Simulation summary

Within r²SCAN, an upper bound, BaFe12O19 in No. 186 is found to have a stabilisation energy of the polar phase relative to the non-polar reference of 0.0 meV atom⁻¹ and a polarization switching barrier of 0.0 meV atom⁻¹.